{"compound": "clean alpha-Al2O3 (0001)", "system": "ordered monolayer of the carboxylic acid C8H8O2 (R-COOH → RCOO* + H*, R = benzyl, H* on a surface anion), packing density 5.11 molecules/nm², 2 per supercell", "method": "rev-vdW-DF2", "remark": "not checked against measurements; includes a rearrangement of the surface", "grafting energy per molecule from the vapour onto the ungrafted surface (favourable when negative) [eV]": -2.60, "energy change per unit area on reaction of the gas with the uncoated surface (negative if energy is released) [eV/nm²]": -13.3}
{"compound": "SiH2SiH2 adsorbed on Ni-terminated δ-Ni2Si(100) (axes b < a < c) precovered with 13.4 Si per nm²", "system": "slab cell with a surface area of 1.05 nm²", "method": "rev-vdW-DF2", "remark": "the surface itself rearranges", "q_ads (Bader) [e]": 0.13, "work function change upon adsorption, ΔΦ [eV]": -0.21, "ω_max of the adsorbate (harmonic) [1/cm]": 2128}
{"compound": "tetragonal (P42/nmc) Hf0.5Zr0.5O2 with Al on 6.25% of the cation sites and Cl on 3.12% of the anion sites", "system": "stress-free, one quasi-random Hf15Zr15Al2O62Cl2 cell", "method": "DFT-PBEsol", "remark": "the same calculation in r2SCAN+rVV10 missed its lab check; the tetragonal cell is distorted, and is tetragonal only on average; the cell is held, and may deform if free", "mean static dielectric constant at fixed strain": 56.6, "lowest principal static κ at fixed strain": 19.4, "intermediate principal static dielectric constant at constant strain": 54.4, "ε_max^S (static, largest principal value)": 96.0}
{"compound": "reaction Co(CH3CH(CH3)NCHCNCH(CH3)CH3)* → Co* + CH3CH(CH3)NCHCNCH(CH3)CH3* on Co/Si-terminated CoSi(100) precovered with 12.8 Si per nm²", "system": "slab cell with a surface area of 1.56 nm²", "method": "rev-vdW-DF2", "remark": "this method missed its lab check on clean surfaces' barriers; the surface itself rearranges; the layer rearranges into a higher form than its reference, and a lower one may exist; the path may rise further; only an estimate, as no saddle converged", "ETS − E(separately adsorbed products) [eV]": 1.23}
{"compound": "wurtzite AlN", "space_group": "P63mc", "system": "Ge on Al's site next to Ge on Al's site, charge 0", "method": "DFT-r2SCAN", "Bader effective charge of an individual N atom at a distance of 1.7 Å from the defect center [e]": -2.11, "Bader effective charge of an individual N atom at a distance of 2.3 Å from the defect center [e]": -2.20, "2-atom average of the N net atomic charge (Bader) at 2.4 Å from the defect center [e]": -2.15, "Bader effective charge of an individual Al atom at a distance of 2.7 Å from the defect center [e]": 2.41, "2-atom average of the N net atomic charge (Bader) at 3.2 Å from the defect center [e]": -2.20, "Bader effective charge of an individual N atom at a distance of 3.3 Å from the defect center [e]": -2.16}
{"compound": "amorphous In-Ga-Zn-O (In:Ga:Zn = 10:1:1)", "system": "O atom (bonded to 3 In and 1 Zn; 2.90 Å from the defect) at an O vacancy (charge +2; the missing O was bonded to 2 In and 1 Ga; nearest metals Ga at 2.1 Å, In at 2.4 Å, In at 2.4 Å, Zn at 2.9 Å and In at 3.5 Å)", "method": "LAK on r2SCAN geometries", "remark": "such values missed their lab check; a learned potential made the glass", "nuclear quadrupole coupling constant C_Q of ¹⁷O [MHz]": -2.64}
{"compound": "wurtzite AlN(0001) film sandwiched between two Pt(111) electrodes under short-circuit boundary conditions", "system": "8 cation planes thick, fcc Pt strained to fit the film, single domain, with 1/3 O added for each outermost cation at its top interface, polarized away from the top interface", "method": "PBEsol with a finer k-mesh on r2SCAN+rVV10 geometries", "remark": "not checked against measurements; an electrode reconstructed; an interface reacted; an electrode reconstructed in the reference capacitor; includes any change in the interface's reconstruction", "uncorrected reaction energy for adding oxygen to the stoichiometric interface from O2 at 0 K [eV per O added]": -2.28}
{"compound": "zinc-blende gallium antimonide", "system": "Pt interstitial (Pt_i), using elemental reference phases for the atomic chemical potentials", "method": "r2SCAN+rVV10 with HSE06 band edges", "remark": "an unsure finite-size correction; a lower state may be missing; not checked against measurements", "formation energy (EF = Eg/2) [eV]": 1.11, "thermodynamically stable charge state at EF = E_VBM + Eg/2 [e]": 0.00}
{"compound": "4H-silicon carbide", "system": "B-Ge pair (B_C–Ge_Si), 4H polytype, charge +1, spin 1, on the hexagonal site of Si and the quasi-cubic site of C, about C1 symmetry, nucleus: Si with 3 C at 1.87 to 1.88 Å and 1 B at 2.00 Å, 2.0 Å from the atom with the most spin", "method": "PBEsol on HSE06 geometries", "remark": "the ground state is unsure", "net spin within the atom's Voronoi cell [electrons]": 0.062}
{"compound": "beta-gallia", "system": "Se on the O site (Se_O), O site in a shell of 4 Ga, mean radius 2.01 Å, charge states +4 and +3 with net moments of 0 μB and 1 μB respectively, the +3 state being metastable", "method": "HISS", "remark": "it has rearranged away from the named sites; one charge is never the lowest (negative U); an unsure charge correction; from an extrapolated curve; such barriers missed their lab check, and real ones can be far lower", "classical barrier for electron capture at charge state +4 (configuration-coordinate diagram) [eV]": 0.00, "Marcus barrier height for electron trapping at the defect with charge +4 [eV]": 0.00}
{"compound": "tetragonal P42/nmc HfO2 with Gd substituting 12.5% of the cation sites and F substituting 6.25% of the anion sites", "system": "cell and ions relaxed to zero stress, single Hf28Gd4O60F4 SQS cell", "method": "DFT-r2SCAN", "remark": "the same calculation in r2SCAN+rVV10 missed its lab check; the tetragonal cell is distorted, and is tetragonal only on average", "mean static dielectric constant at fixed strain": 35.4, "lowest principal static κ at fixed strain": 20.4, "intermediate principal static dielectric constant at constant strain": 35.3, "ε_max^S (static, largest principal value)": 50.6}
{"compound": "In-Ga-O in the amorphous phase (In:Ga at. ratio 3:1)", "system": "11 O atoms (those within 4 Å of the defect) at an O vacancy (charge +2; the missing O was bonded to 2 In and 2 Ga; nearest metals Ga at 2.2 Å, Ga at 2.3 Å, In at 2.3 Å, In at 2.4 Å and Ga at 3.6 Å)", "method": "DFT-r2SCAN", "remark": "not checked against measurements; a learned potential made the glass; without the cell's charged background, about 0.2 eV higher per unit of positive charge", "average initial-state O 1s BE shift vs. the same atoms in the defect-free cell [eV]": 0.32}